Computed values

Within LDA, Ti1 W1 (space group P21/m) ((001) biaxial strain, ε = +1%) is found to have a density of states within about 0.2 eV of the Fermi energy of 1.163 states/eV per atom, an average Fermi velocity of 3.395 10⁵ m/s, a strain energy of 2.490 meV atom⁻¹ and a direction-averaged in-plane stress σip (positive for tension) of 2.683 GPa.
Within PBEsol, TaN (space group Fm-3m) (on the lattice of ZrN) is found to have an average nearest-neighbor distance of 2.277 Å and an average nearest-neighbor distance at the 6-coordinate Ta site of 2.277 Å.
Within MACE-MPA-0 (machine-learned potential), Al1 Au1 Ga1 (space group F-43m) is found to have a longitudinal sound speed in the polycrystalline material of 3.783 km/s, an isotropic aggregate VS of 1.770 km/s and a ΘD (elastic) of 222.1 K.
lautite (CuAsS) ((001) biaxial strain, ε = +1%) was studied in r2SCAN, where its distance from copper to the furthest atom in its first coordination sphere equals 2.386 Å and its strain perpendicular to the (001) plane equals -1.102 %.